Mo growth on Mo(110) by thermal ALD, half-cycle A: MoO2Br2, half-cycle B: (CH3)3CNH2, doses: 10 Pa for 2 s then 100 Pa for 10 s, with 5 s purges; a mean-field microkinetic model on RPBE//rev-vdW-DF2 (worse than guessing on published processes) (remark: this model missed its lab check; saturation is unsure, as dense layers rebuild the surface; no growth of Mo; that may be false, as this functional puts deposition too far uphill); net Mo loading per cycle at T = 100 °C: 0.00 atoms/nm²; net Mo loading per cycle at T = 200 °C: 0.00 atoms/nm²; net Mo loading per cycle at T = 300 °C: 0.00 atoms/nm²; net Mo loading per cycle at T = 400 °C: 0.00 atoms/nm²